[TASK] O vacancy near the interface of Hf₀.₅Zr₀.₅O₂ on SiO₂ on Si(001), in Hf₀.₅Zr₀.₅O₂ (amorphous), distance 1.7 Å to the first SiO₂–Hf₀.₅Zr₀.₅O₂ boundary, interface 2, site with 3-fold hafnium coordination (remark: one site in one model; a metastable level in HSE06; not converged with the cell's size; a lower structure may be missing; the same calculation in HSE06 missed its lab check): energy of the +2/+1 charge transition level above the valence-band maximum of silicon = 0.38 eV
[LAK on r2SCAN geometries] amorphous In-Ga-Zn oxide (In:Ga:Zn = 2:3:1), O atom (bonded to 3 In; 3.01 Å from the defect) at an O vacancy holding one H (charge -1; as H on metal; the missing O was bonded to 1 In, 2 Ga and 1 Zn; nearest metals Ga at 1.6 Å, Ga at 1.8 Å, Zn at 2.5 Å, In at 2.8 Å and Ga at 3.3 Å) (remark: such values missed their lab check; a learned potential made the glass; metals trap two of the electrons, and in HSE06 such forms are almost never as stable as charge +1): C_Q (e²qQ/h) of ¹⁷O = 4.84 MHz
[HSE06] 4H-silicon carbide, Oᵢ-Sc_Si complex, 4H polytype, charge +1, spin 1, on the quasi-cubic site of Si, about C1 symmetry, nucleus: Si with 1 O at 1.68 Å and 3 C at 1.84 to 1.86 Å, 2.63 Å from the atom with the most spin (remark: the ground state is unsure; the isotropic part lacks core polarization): ²⁹Si Fermi contact term = -15.9 MHz, ²⁹Si anisotropic hyperfine parameter b (with A∥ = a + 2b) = -2.03 MHz
[PBEsol ΔSCF on r2SCAN+rVV10 geometries] pristine (010) facet of Pnma NiSi (smallest lattice constant b), C atom (bonded to H, 2 C and Zr; one of 5 alike) of intact adsorbed ZrCp(NMe2)3, θ = 0.44 nm⁻² (remark: not checked against measurements; the thin slab distorts; the surface is metastable, as it has a lower form; partly dissociated, with a bond stretched by over 18%; a charge-transfer final state, so the main line may lie higher): core-level C 1s binding-energy shift (relative to C bonded to H, 2 C and Zr in gaseous ZrCp(NMe2)3, after adding the adsorbate-free surface's work function) = -0.26 eV
[RPBE//rev-vdW-DF2] elementary step CH₃CH₂OH* → CH₂CH₂OH* + H* on Cl-covered Mo(110) with 8.9 preadsorbed Cl atoms per nm², 1.12 nm² of surface per periodic cell (remark: the layer rearranges into a higher form than its reference, and a lower one may exist): activation energy of the reverse reaction from the separately adsorbed products = 0.36 eV, transition-state energy referenced to the vapour-phase reactant = 2.82 eV
[r2SCAN on r2SCAN+rVV10 geometries] Si(100)-2×1 surface saturated with H–Si–Si–OH dimers, all oriented the same way within a row, C atom (in C16H41HfN4; bonded to 3 H and C; one of 8 alike) of reacted Hf(NEt2)4 (turned into C16H41HfN4 (with H from the slab, on O)), θ = 0.42 nm⁻² (remark: the surface is metastable, as it has a lower form; other products may be lower): Bader charge on C in the ground state = 0.06 e, Bader charge on C in the core-hole state, including the charge of the hole = -1.07 e, number of electrons gained by the adsorbate on core-hole formation from Bader analysis, which overestimates the charge transfer = 0.10, initial-state ΔBE(C 1s) range across like atoms (max − min) = 0.53 eV
[r2SCAN] monoclinic gallium oxide, Ca_Ga-Be_Ga complex, charge 0, on the Ga site with 4 O at 1.84 to 1.87 Å and the Ga site with 6 O at 1.94 to 2.08 Å, atom: Ca with 6 O at 2.15 to 2.43 Å, part of the defect: ground-state Bader charge of Ca = 1.57 e
[DD-PBE0 on HSE06 geometries] c-indium oxide, N_O-Al_In complex, charge 0, spin 1/2, on the In site with 6 O at a mean 2.18 Å, about C1 symmetry, nucleus: In with 5 O at 2.11 to 2.22 Å and 1 N at 2.47 Å, 2.47 Å from the atom with the most spin: quadrupolar coupling constant C_Q of ¹¹⁵In = -151 MHz, Voronoi spin population of the atom = 0.019 electrons
[DD-r2SCAN] α-quartz silica (P3₂21, trigonal), C_O-As_Si complex, spin state with total moment 2 μB for defect charge +3 and 1 μB for defect charge +2, metastable form of the defect at charge +2 (remark: it has rearranged away from the named sites; one charge is never the lowest (negative U); the same atoms are lower as another defect; the spin is unsure; the pair isn't bound at some charges; an unsure charge correction): trap level E_t − E_v (+3/+2) = 2.59 eV, trap depth E_c − E_t (+3/+2) = 7.99 eV
[r2SCAN-D4//ωB97X-D3(BJ)] gas-phase formation of BBr₂PH₂ and HBr from BBr₃ and PH₃ by protonolysis (remark: the same calculation in ωB97M-V missed its lab check on activation energies): activation enthalpy at 298 K relative to the separated reactants on the singlet surface = 84.4 kJ/mol
[RPBE//rev-vdW-DF2] transfer of one oxygen atom from HCOOH* to the surface, leaving CHOH*, on Rh(111) initially covered with 1.9 Cp rings/nm², 1.57 nm² of surface per periodic cell (remark: the clean surface's cell may differ in width): change in apparent activation energy relative to the clean surface, both measured from the gas phase = 0.06 eV
[DD-RSH-CAM] YAG garnet, Niᵢ defect (remark: a lower state may be missing; a further charge may be stable; this method missed its lab check): lowest stable charge state = 0.00 e
[r2SCAN] zirconium interstitial in amorphous Ta₄₀W₃₅Si₂₅, relaxed from the largest voids, site-averaged (remark: this method missed its lab check; a learned potential made the glass; some hops don't start from their lowest state; other atoms move most in some hops; the glass settled further at some sites; single hops understate the barrier to diffusion): single-hop diffusion barrier, easiest hop = 1.97 eV, solution energy at the transition state of the lowest-barrier hop (bulk Zr reference) = 3.32 eV
[DLPNO-CCSD(T)/CBS//B3LYP-D4 plus ωB97M-V/SMD solvation] Si nitride Si-N bond cleavage by HF₂⁻ (SiF₃-N(SiH₃)₂ cluster, aqueous phase), plus 2 explicit H2O, etchant conc. 1 M, proceeding associatively on a path other than the lowest found (remark: this method missed its lab check; ωB97M-V's Si-N barriers are far below those from measured etch rates): Gibbs free energy barrier at 25 °C (largest rise from the reactants or any preceding minimum) = 52.6 kJ/mol
[HSE06 on r2SCAN geometries] amorphous In-Ga-Zn oxide (In:Ga:Zn = 1:3:6), H atom (neighbours Zn at 1.59 Å (which has 3 O), Zn at 1.73 Å (4 O), Ga at 2.13 Å (3 O); nearest O at 2.43 and 2.59 Å) at an O vacancy with one H 2.3 Å away (charge 0; as H on metal; the missing O was bonded to 1 Ga and 2 Zn; the metals nearest to the vacant site are Ga at 1.7 Å, Zn at 1.8 Å, Zn at 2.2 Å, Zn at 2.6 Å and Ga at 3.2 Å) (remark: a learned potential made the glass; this form is never the stable one in HSE06): l = 0 component of the spin population in the atom's PAW augmentation sphere = 0.052 electrons
[rev-vdW-DF2//r2SCAN+rVV10] F adsorbed on clean Ru(101̄0), coverage 13.1 nm⁻², removal of one surface atom as RuF4(g), simulation cell with a 0.92 nm² cross-section parallel to the surface (remark: not checked against measurements; an upper bound; r2SCAN+rVV10's magnetism here may be an artefact): E_removal (easiest site found, any ligands from the surface) = 4.89 eV
[DD-r2SCAN + one-dimensional multiphonon theory with HSE06 coupling] fluorite calcium fluoride, Fᵢ defect, M_tot = 1 μ_B at q = 0, M_tot = 0 μ_B at q = -1 (remark: from an extrapolated curve; such values missed their lab check badly, and real capture can be far faster): direct non-radiative multiphonon capture cross-section for holes at 300 K, defect initially in charge state -1 = 2.6e-18 cm²
[B3LYP-D4/C-PCM] H₃PO₄-mediated Ti–O bond scission in the TiO₂ model cluster Ti(OH)₃-OTi(OH)₃ in water, plus 2 explicit H2O, etchant conc. 1 M, route beginning with attachment of the incoming group to the metal (remark: this method missed its lab check; B3LYP-D4 and ωB97M-V disagree, so the saddle may be misplaced; the metal has fewer neighbors than in many solids, so may react far more easily than its film; the metal may hold too few waters; ωB97M-V's barriers on metals are below measured ones; forms with a further bridge, which can be much lower, were left out): free energy difference at 25 °C between the two points that fix the ωB97M-V barrier (upper minus lower) = 24.8 kJ/mol
[binary-encounter-Bethe (BEB) theory on G0W0 levels//ωB97X-D3(BJ)] gaseous BaMe, name: methylbarium (remark: not checked against measurements; too low, as an outer core shell is left out): 50 eV total electron ionisation (EI) cross-section = 11.0 Å², 70 eV total electron ionisation (EI) cross-section = 10.2 Å², 100 eV total electron ionisation (EI) cross-section = 8.94 Å², 200 eV total electron ionisation (EI) cross-section = 6.19 Å², 500 eV total electron ionisation (EI) cross-section = 3.30 Å², 1000 eV total electron ionisation (EI) cross-section = 1.92 Å²
[rev-vdW-DF2] elementary step HCHO* → CH₂* + O* on Cl-covered Ir(111) with 7.8 preadsorbed Cl atoms per nm², 1.03 nm² of surface per periodic cell (remark: this method missed its lab check on clean surfaces' barriers; the layer rearranges into a higher form than its reference, and a lower one may exist; an adsorbed state may be short-lived; the barrier may be too high, as the path starts above the reactants' lowest state; the search may have missed a lower arrangement of the layer; a lower path, on which other bonds change too, may exist): transition-state energy relative to the adsorbed reactant = 2.13 eV
[HSE06] aluminum nitride (AlN), Ga_Al-C_N complex, charge 0, spin 1/2, about C1 symmetry, nucleus: N with 4 Al at 1.89 to 1.91 Å, 3.02 Å from the atom with the most spin: smallest-magnitude principal value of the ¹⁴N hyperfine tensor = 2.03 MHz, ¹⁴N principal hyperfine coupling constant (middle by magnitude) = 2.07 MHz, ¹⁴N HFC tensor principal value of greatest magnitude = 8.72 MHz, core-polarization contribution to the ¹⁴N isotropic hyperfine coupling constant = -2.07 MHz
[optB88-vdW//rev-vdW-DF2] the reaction Al(CH3)2Cl* → Al(CH3)2* + Cl* on Al-terminated Al3Ta(110) precovered with 7.2 Br per nm², 1.4 nm² cell (remark: the same calculation in rev-vdW-DF2 missed its lab check on clean surfaces' barriers; the layer has a lower arrangement that the search missed; the surface itself rearranges; counts from the reactant's rearranged layer; may include a further rebuilding of the surface; any barrier to entering the layer is left out): transition-state energy referenced to the vapour-phase reactant = -0.08 eV
[LDA] rock-salt CaO with 8 Zn for Ca in 16 formula units, one quasi-random cell, stress-free, space group P1, pseudocubic axes a ≤ b ≤ c (remark: not checked against measurements; includes local shifts around the defects): site-averaged Ca polar displacement δ_a = 0.008 Å, mean Ca polar displacement along the b axis = 0.003 Å, site-averaged Ca polar displacement δ_c = 0.007 Å, ionic polarization calculated from formal charges = 3.9 μC cm⁻²
[transition-state theory on PBEsol] Sn monomer at an A step (square microfacet) on Hf(0001) (remark: the same calculation in r2SCAN+rVV10 missed its lab check on barriers): rate constant k(25 °C) per path for descent of the step by hopping = 8.6e-06 s⁻¹, rate constant k(100 °C) per path for descent of the step by hopping = 0.026 s⁻¹, rate constant k(250 °C) per path for descent of the step by hopping = 230 s⁻¹, rate constant k(400 °C) per path for descent of the step by hopping = 37000 s⁻¹
[HSE06] substitutional tin (Sn_Ga) with additional hydrogen near the a-Al₂O₃/a-InGaZnO₄ heterointerface, in the amorphous InGaZnO₄, 2.5 Å away from interface 2 (remark: one site in one model; not checked against measurements): hydrogen binding energy (positive when bound, relative to the free atom) for E_F at the top of the valence band of amorphous InGaZnO₄ = 5.17 eV, binding energy of H relative to a free H atom (positive if bound), Fermi level at midgap of amorphous InGaZnO₄ = 3.86 eV, E_b(H) at E_F = E_C of a-InGaZnO₄ (vs. free H atom, E_b > 0 means bound) = 2.55 eV
[DD-RSH-CAM] B1 lead sulfide, Ge_S defect: Ge–Pb nearest-neighbour bond length for charge -1 = 2.90 Å, Ge dopant offset from the lattice site at q = -1 = 0.00 Å, Ge–Pb nearest-neighbour bond length for charge -2 = 2.88 Å, Ge dopant offset from the lattice site at q = -2 = 0.00 Å
[ωB97M-V/SMD//B3LYP-D4] the aqueous oxidation of the Si-H bond of SiH2(SiH3)-H (a cluster model of silicon) by H2O2 with NH3, 3 further explicit waters, etchant at 1 mol/L, its parts already together, an alternative to the lowest path found, one-step oxidation (remark: this method missed its lab check): Gibbs free energy barrier at 25 °C (largest rise from the reactants or any preceding minimum) = 116.7 kJ/mol
[ωB97M-V//ωB97X-D3(BJ)] gaseous Cu(Me-amd)2⁺, cation of: bis(N,N'-dimethylacetamidinato)copper (remark: a ground state's spin is unsure): spin multiplicity of the lowest electronic state = 3
[r2SCAN+rVV10] (101̄4) MnCl₂ surface, reaction Mn(HCOO)2* → Mn vacancy + Mn(HCOO)2(g) at a top Mn atom (originally bonded to 5 Cl), simulation cell with a 1.58 nm² cross-section parallel to the surface (remark: not checked against measurements): etch product desorption energy = 2.95 eV
[r2SCAN on r2SCAN+rVV10 geometries] freestanding (0001)-oriented film of wurtzite ZnO (P63mc, 7 cation layers thick), 2×2 cell, with 2 × (OH⁻ added on the positive face and H⁺ added on the negative face), doped with 2 N for O and 1 O vacancy per 36 Å² cell, dopants in the outermost cation layer at the polarization's positive face (remark: not checked against measurements): reaction energy for N doping by NH₃ with H₂O given off = 1.163 eV per N
[harmonic transition-state theory on optB88-vdW//rev-vdW-DF2] reaction H2* + Cl* → HCl* + H* on Si-terminated tetragonal MoSi2(112) precovered with 8.1 Cl per nm², 1.24 nm² of surface per periodic cell (remark: the same calculation in rev-vdW-DF2 missed its lab check on clean surfaces' barriers; the surface itself rearranges; the layer rearranges into a lower form than its reference; the layer has a lower arrangement that the search missed; may include a further rebuilding of the surface): log10 of the forward reaction rate per site in s⁻¹ at unit coverages and 200 °C = -3.7, log10 of the forward reaction rate per site in s⁻¹ at unit coverages and 300 °C = -1.4, log10 of the forward reaction rate per site in s⁻¹ at unit coverages and 400 °C = 0.2, log10 of the site-normalized backward rate constant in s⁻¹ at unit coverages, 300 °C = -0.4
[r2SCAN] amorphous ternary oxide containing gallium and zinc in a mole ratio of 1 to 2, Zn atom (bonded to 4 O; 3.81 Å from the defect) at an O vacancy (charge 0; the missing O was bonded to 1 Ga and 3 Zn; nearest metals Zn at 1.4 Å, Ga at 1.7 Å, Zn at 1.9 Å, Zn at 2.4 Å and Zn at 3.4 Å) (remark: such values missed their lab check; a learned potential made the glass): C_Q(⁶⁷Zn) = -11.4 MHz, asymmetry parameter η of the electric field gradient tensor = 0.33